## BaBr<sub>6</sub>Ge<sub>2</sub> [C2/m]
r2SCAN+rVV10 results
electron effective mass: 0.55 m_0

## BiLi<sub>3</sub>S<sub>4</sub> [I-42m]
DFT-LDA results
remark: doubtful
electron effective mass: 0.69 m_0

## As<sub>2</sub>PbS<sub>4</sub> [R-3m]
HLE17 results
electron effective mass: 0.27 m_0

## AgBr<sub>6</sub>LiPb<sub>2</sub> [R3]
DFT (PBEsol) results
electron effective mass: 1.09 m_0

## Cl<sub>4</sub>CsKPd [Pmmm]
BEEF-vdW results
electron effective mass: 1.25 m_0

## Cs2PtI2Br2 [Pmm2]
LAK results
electron effective mass: 0.69 m_0

## Cd<sub>5</sub>OTe<sub>4</sub> [I-4m2]
DFT (PBEsol) results
electron effective mass: 0.04 m_0

## WMo2S4Te2 [Cm]
optB88-vdW results
electron effective mass: 0.69 m_0

## BaCdHP [P6<sub>3</sub>mc]
TASK results
electron effective mass: 0.38 m_0

## Ba<sub>3</sub>O<sub>9</sub>Y<sub>4</sub> [R-3]
r2SCAN meta-GGA results
electron effective mass: 0.50 m_0

## ClH<sub>2</sub>LuSe<sub>2</sub> [P2<sub>1</sub>/m]
mBJ results
electron effective mass: 0.69 m_0

## Ba2HfPtO6 [Fm-3m]
MS0 results
remark: doubtful
electron effective mass: 0.44 m_0